Compound; Space group; System; Theory; Remark; Result; experimental value
Mo2SSe3; Pmn21; -; r2SCAN+D3(BJ); -; "lattice parameter along the a axis 3.268 angstrom; length of lattice vector b 5.657 angstrom; cell parameter along the c axis 12.86 angstrom; volumetric mass density 6.437 g cm⁻³; average distance from each atom to its closest neighbor 2.463 angstrom; min. S–1NN distance 2.400 angstrom"; -
AgCu3Ni2Sn2; #6; -; GGA-PBEsol; -; "lattice parameter along the a axis 5.354 angstrom; length of lattice vector b 4.322 angstrom; cell parameter along the c axis 5.466 angstrom; volumetric mass density 9.677 g cm⁻³; average distance from each atom to its closest neighbor 2.582 angstrom; ∠(a, c) of the conventional cell 117.6 degrees"; -
Cd2InGa3O8; #166; (0001)-plane biaxial strain: +1.2%; GGA-PBEsol; -; "lattice parameter along the a axis 6.207 angstrom; cell parameter along the c axis 15.41 angstrom; volumetric mass density 6.557 g cm⁻³; average distance from each atom to its closest neighbor 2.056 angstrom; min. Cd–1NN distance 2.168 angstrom; distance from cadmium to the furthest atom in its first coordination sphere 2.181 angstrom"; -
MnS; P63/mmc; at 5 GPa; GGA-PBEsol; -; "lattice parameter along the a axis 3.224 angstrom; cell parameter along the c axis 5.565 angstrom; volumetric mass density 5.768 g cm⁻³; average distance from each atom to its closest neighbor 2.324 angstrom; min. S–1NN distance 2.324 angstrom; distance from sulfur to the furthest atom in its first coordination sphere 2.324 angstrom"; MnS (α, Fm-3m) at ambient pressure: density 3.99 g/cm³ (pycnometry)
Mo3ReS8; Pmm2; -2% biaxial strain in the (010) plane; r2SCAN+D3(BJ); -; "lattice parameter along the a axis 3.099 angstrom; length of lattice vector b 12.41 angstrom; cell parameter along the c axis 5.389 angstrom; volumetric mass density 5.852 g cm⁻³; average distance from each atom to its closest neighbor 2.382 angstrom; min. Mo–1NN distance 2.386 angstrom"; -
SiC; #166; -; LDA; -; "lattice parameter along the a axis 3.067 angstrom; cell parameter along the c axis 15.88 angstrom; volumetric mass density 3.088 g cm⁻³; average distance from each atom to its closest neighbor 1.741 angstrom"; SiC (phase not stated): density 3.16 g/cm³
Ti3CN2; #71; -; GGA-PBEsol; -; "lattice parameter along the a axis 2.993 angstrom; length of lattice vector b 4.229 angstrom; cell parameter along the c axis 9.000 angstrom; volumetric mass density 5.353 g cm⁻³; average distance from each atom to its closest neighbor 2.111 angstrom"; -
HfTi3O8; #8; (001)-plane biaxial strain: +3.6%; GGA-PBEsol; -; "lattice parameter along the a axis 12.94 angstrom; length of lattice vector b 3.973 angstrom; cell parameter along the c axis 8.799 angstrom; volumetric mass density 4.802 g cm⁻³; average distance from each atom to its closest neighbor 1.877 angstrom; min. O–1NN distance 1.744 angstrom"; -
TaSnSe4; #164; (0001)-plane biaxial strain: -3%; PBE+D3(BJ); -; "lattice parameter along the a axis 3.538 angstrom; cell parameter along the c axis 12.35 angstrom; volumetric mass density 7.632 g cm⁻³; average distance from each atom to its closest neighbor 2.633 angstrom; min. Se–1NN distance 2.612 angstrom; distance from selenium to the furthest atom in its first coordination sphere 2.655 angstrom"; -
La2Fe2AlB2; C2/c; -; GGA-PBE; -; "lattice parameter along the a axis 16.12 angstrom; length of lattice vector b 5.936 angstrom; cell parameter along the c axis 10.14 angstrom; ∠(a, c) of the conventional cell 112.7 degrees"; -
Al2AsSb; #160; -; GGA-PBEsol; -; "lattice parameter along the a axis 4.188 angstrom; cell parameter along the c axis 20.57 angstrom; volumetric mass density 3.995 g cm⁻³; average distance from each atom to its closest neighbor 2.518 angstrom; min. Al–1NN distance 2.466 angstrom; distance from aluminum to the furthest atom in its first coordination sphere 2.662 angstrom"; -
NbOSe; #65; -; GGA-PBEsol; -; "lattice parameter along the a axis 6.689 angstrom; length of lattice vector b 9.091 angstrom; cell parameter along the c axis 3.209 angstrom; volumetric mass density 6.394 g cm⁻³; average distance from each atom to its closest neighbor 2.217 angstrom"; -
Hf7V; #187; (0001)-plane biaxial strain: -1%; GGA-PBEsol; doubtful; "lattice parameter along the a axis 3.111 angstrom; cell parameter along the c axis 19.58 angstrom; volumetric mass density 13.16 g cm⁻³; average distance from each atom to its closest neighbor 2.988 angstrom; min. V–1NN distance 2.807 angstrom; distance from vanadium to the furthest atom in its first coordination sphere 3.111 angstrom"; -
Sc2GaAlO6; #187; at 12 GPa; LDA; -; "lattice parameter along the a axis 3.176 angstrom; cell parameter along the c axis 11.28 angstrom; volumetric mass density 4.762 g cm⁻³; average distance from each atom to its closest neighbor 1.888 angstrom; min. O–1NN distance 1.808 angstrom; distance from oxygen to the furthest atom in its first coordination sphere 2.073 angstrom"; -
HfNb4N5; #71; at 5 GPa; GGA-PBEsol; -; "lattice parameter along the a axis 3.083 angstrom; length of lattice vector b 4.343 angstrom; cell parameter along the c axis 15.73 angstrom; volumetric mass density 9.777 g cm⁻³; average distance from each atom to its closest neighbor 2.171 angstrom; min. Hf–1NN distance 2.163 angstrom"; -
Pb4SnS2Te3; #12; (001)-plane biaxial strain: -1%; GGA-PBEsol; -; "lattice parameter along the a axis 13.69 angstrom; length of lattice vector b 6.173 angstrom; cell parameter along the c axis 9.794 angstrom; volumetric mass density 7.860 g cm⁻³; average distance from each atom to its closest neighbor 2.975 angstrom; min. Te–1NN distance 3.087 angstrom"; -
BaCo2ZrO6; #123; -; GGA-PBEsol; -; "lattice parameter along the a axis 3.703 angstrom; cell parameter along the c axis 7.559 angstrom; volumetric mass density 7.088 g cm⁻³; average distance from each atom to its closest neighbor 2.006 angstrom"; -
In2Ga2SeTe3; #42; (001)-plane biaxial strain: +1.2%; GGA-PBE; -; "lattice parameter along the a axis 6.794 angstrom; length of lattice vector b 12.11 angstrom; volumetric mass density 5.599 g cm⁻³; average distance from each atom to its closest neighbor 2.784 angstrom; min. Ga–1NN distance 2.469 angstrom; distance from gallium to the furthest atom in its first coordination sphere 2.690 angstrom"; -
Cu4In3GaO8; #164; -; GGA-PBEsol; -; "lattice parameter along the a axis 3.225 angstrom; cell parameter along the c axis 23.10 angstrom; volumetric mass density 6.356 g cm⁻³; average distance from each atom to its closest neighbor 1.907 angstrom; min. Cu–1NN distance 1.828 angstrom; distance from copper to the furthest atom in its first coordination sphere 1.829 angstrom"; -
CsCrSn3O8; #8; -; PBE+U; -; "lattice parameter along the a axis 14.97 angstrom; length of lattice vector b 3.237 angstrom; cell parameter along the c axis 10.62 angstrom; ∠(a, c) of the conventional cell 134.5 degrees"; -
SrCaVO4; #107; -; GGA-PBE; -; "lattice parameter along the a axis 3.782 angstrom; cell parameter along the c axis 12.45 angstrom; volumetric mass density 4.526 g cm⁻³; average distance from each atom to its closest neighbor 2.065 angstrom; min. O–1NN distance 1.891 angstrom; distance from oxygen to the furthest atom in its first coordination sphere 2.081 angstrom"; -
CeYCo6B4; #191; -; GGA-PBEsol; -; "lattice parameter along the a axis 4.956 angstrom; cell parameter along the c axis 5.980 angstrom; volumetric mass density 8.171 g cm⁻³; average distance from each atom to its closest neighbor 2.201 angstrom; min. Y–1NN distance 2.861 angstrom; distance from yttrium to the furthest atom in its first coordination sphere 2.990 angstrom"; -
TiGeSi; #43; at 1.5 GPa; GGA-PBE; -; "lattice parameter along the a axis 4.918 angstrom; length of lattice vector b 8.678 angstrom; cell parameter along the c axis 8.429 angstrom; volumetric mass density 5.487 g cm⁻³; average distance from each atom to its closest neighbor 2.587 angstrom"; -
TaMoTe4; #187; -; rev-vdW-DF2; -; "lattice parameter along the a axis 3.606 angstrom; cell parameter along the c axis 13.89 angstrom; volumetric mass density 8.357 g cm⁻³; average distance from each atom to its closest neighbor 2.768 angstrom; min. Ta–1NN distance 2.792 angstrom; distance from tantalum to the furthest atom in its first coordination sphere 2.792 angstrom"; -
NbWSe2S2; #156; -; PBE+D3(BJ); -; "lattice parameter along the a axis 3.287 angstrom; cell parameter along the c axis 12.34 angstrom; volumetric mass density 7.175 g cm⁻³; average distance from each atom to its closest neighbor 2.478 angstrom"; -
TiWN2; #166; at 1.5 GPa; GGA-PBEsol; -; "lattice parameter along the a axis 2.974 angstrom; cell parameter along the c axis 14.99 angstrom; volumetric mass density 11.27 g cm⁻³; average distance from each atom to its closest neighbor 2.107 angstrom; min. Ti–1NN distance 2.090 angstrom; distance from titanium to the furthest atom in its first coordination sphere 2.090 angstrom"; -
tetragonal PbTiO3; -; (110)-plane biaxial strain: -2%; GGA-PBE; -; "lattice parameter along the a axis 3.816 angstrom; cell parameter along the c axis 4.659 angstrom; volumetric mass density 7.420 g cm⁻³; average distance from each atom to its closest neighbor 1.988 angstrom; min. O–1NN distance 1.750 angstrom; distance from oxygen to the furthest atom in its first coordination sphere 1.973 angstrom"; "unstrained PbTiO3 (tetragonal perovskite type, P4mm): a = 3.896, c = 4.136 Å; unstrained PbTiO3 (tetragonal, P4mm): density 7.95 g/cm³ (single crystal, 293 K)"
K5NaSe3; #189; -; r²SCAN; -; "lattice parameter along the a axis 8.931 angstrom; cell parameter along the c axis 4.742 angstrom; volumetric mass density 2.309 g cm⁻³; average distance from each atom to its closest neighbor 3.074 angstrom"; -
Au2CuSn3; #36; (001)-plane biaxial strain: -1%; GGA-PBE; -; "lattice parameter along the a axis 4.291 angstrom; length of lattice vector b 22.46 angstrom; cell parameter along the c axis 5.490 angstrom; volumetric mass density 10.21 g cm⁻³; average distance from each atom to its closest neighbor 2.758 angstrom; min. Au–1NN distance 2.738 angstrom"; -
WReS2Se2; #187; (11-20)-plane biaxial strain: +1.6%; PBE+D3(BJ); -; "lattice parameter along the a axis 3.186 angstrom; cell parameter along the c axis 12.84 angstrom; volumetric mass density 8.797 g cm⁻³; average distance from each atom to its closest neighbor 2.473 angstrom; min. W–1NN distance 2.411 angstrom; distance from tungsten to the furthest atom in its first coordination sphere 2.423 angstrom"; -
AuAlSn2O6; #25; at 5 GPa; GGA-PBEsol; -; "lattice parameter along the a axis 3.394 angstrom; length of lattice vector b 9.176 angstrom; cell parameter along the c axis 3.936 angstrom; volumetric mass density 7.551 g cm⁻³; average distance from each atom to its closest neighbor 1.965 angstrom; average of the 5 shortest interatomic distances from the Sn site 2.010 angstrom"; -
NdCoGa3; Pm-3m; -; GGA-PBE; -; lattice parameter along the a axis 6.449 angstrom; -